Computed values

PBEsol+D3(BJ) gives BaAl2H2 (space group P-3m1) an electronic density of states near the Fermi level (within about 0.2 eV) of 0.056 states/eV per atom.
DFT (PBEsol) predicts that V2Fe (space group C2/c, #15) (lattice parameters set to Mn2Fe values) has an electronic density of states near the Fermi level (within about 0.2 eV) of 1.301 states/eV per atom.
HISS gives PtZn3 (space group P4/mmm) an electronic density of states near the Fermi level (within about 0.2 eV) of 0.211 states/eV per atom, an average v_F of 11.92 10⁵ m/s, an elastic stiffness coefficient c11 of 160.5 GPa, an elastic stiffness coefficient c12 of 80.49 GPa, an elastic stiffness coefficient c13 of 107.6 GPa and an elastic stiffness coefficient c33 of 84.28 GPa.
TM predicts that L12 trititanium aluminide (space group Pm-3m, #221) has an electronic density of states near the Fermi level (within about 0.2 eV) of 1.016 states/eV per atom and an average v_F of 2.202 10⁵ m/s.